First-principles data

## C2/m SrBi2O4(100) on P42/mnm GeO2(100)
r2SCAN+rVV10 results
interfacial work of separation: 0.336 J/m2
shortest nearest-neighbour distance across the interface: 3.19 Å
potential step due to the interface dipole: -0.818 eV

## cubic CdS(110) with a trigonal Cs$_2$PtC$_2$(10-10) overlayer
r2SCAN+rVV10 results
interfacial work of separation: 0.333 J/m2
shortest nearest-neighbour distance across the interface: 3.44 Å
potential step due to the interface dipole: -2.48 eV